DFT results

Compound  Case  Theory  Remark  Pressure coefficient of the energy separation from the VBM up to the (+1/0) level [meV/GPa]  Pressure coefficient of E_C − ε(+1/0) [meV/GPa]
rhombohedral perovskite LaAlO3  F substituting for O adjacent to Ca substituting for La (FO–CaLa), in its lowest form at each charge  DD-r2SCAN  rough, as the host's stress is far from linear; depends on the cell's size; not checked against measurements  -5  -4